{"formula": "PbCdSeTe", "sg": "P3m1", "xc": "MACE-MPA-0 (machine-learned potential)", "formation energy per atom [eV atom⁻¹]": -0.41}
{"formula": "IrCu₄Al₇", "sg": "Pmmm", "xc": "DFT (LDA)", "remark": "doubtful: it includes the strain energy of another functional's geometry", "formation energy per atom [eV atom⁻¹]": -0.19}